PdS₆Ta₂ (space group No. 12), Taᵢ | r2SCAN+rVV10 with HSE06 band edges (remark: further charges may be stable) | transition level (4+/3+) above E_v 0.06 eV | transition level (4+/3+) below E_c 0.25 eV | triple donor level (3+/2+) above E_v 0.19 eV | triple donor level (3+/2+) below E_c 0.12 eV
Sr3AlAs3 (space group Cmce), interstitial Sr | HSE06 hybrid DFT (remark: further charges may be stable) | double donor level (2+/+) above E_v 1.46 eV | double donor level (2+/+) below E_c 0.12 eV | donor level (+/0) above E_v 1.55 eV | donor level (+/0) below E_c 0.03 eV
ordered Mg₀.₅Cd₀.₅Te (space group No. 115), F_Te | HSE06 hybrid DFT | transition level (+/-) above E_v 1.70 eV | transition level (+/-) below E_c 0.66 eV
fergusonite YNbO4 (space group C2/c), Cl on O's site, site 8f at 0.16 0.29 0.66 | HSE06 hybrid DFT (remark: further charges may be stable) | donor level (+/0) above E_v 3.88 eV | donor level (+/0) below E_c 1.36 eV | acceptor level (0/-) above E_v 3.99 eV | acceptor level (0/-) below E_c 1.25 eV